Calculated properties

Task: estimate the hybrid DFT (HSE06) result for the (11-20) surface of PdCo2NiGe2 (P3m1) (6.0 Å film).
Answer: computed band gap 0.00 eV

Q: What does HSE12 give for Fe3CoNi2Ge3 (Amm2, #38)?
A: The computed band gap is 0.00 eV.

Q: What does DFT (r2SCAN) give for a (10-10)-oriented surface of Nb2CuAl3 (P6_3/mmc, #194) (8.8 Å slab)?
A: The computed band gap is 0.00 eV.

Q: What does r2SCANh give for LaYSi2O7 (C2, #5)?
A: The computed band gap is 6.18 eV.

Q: What does hybrid DFT (HSE06) give for a (001)-oriented surface of Nb4Au (C2/m, #12) (10.8 Å slab)?
A: The computed band gap is 0.00 eV.

Q: What does hybrid DFT (HSE06) give for a (001)-oriented surface of Hf2Co4Ga3 (C2/m, #12) (7.8 Å slab)?
A: The computed band gap is 0.00 eV.

Task: estimate the HSEsol result for a (100)-oriented surface of Mg2HgZn2Se5 (I-4m2, #119) (8.3 Å slab).
Answer: computed band gap 2.21 eV

Q: What does PBEsol+D3 give for Hg3SeTe2 (I-4m2, #119)?
A: The computed band gap is 0.00 eV.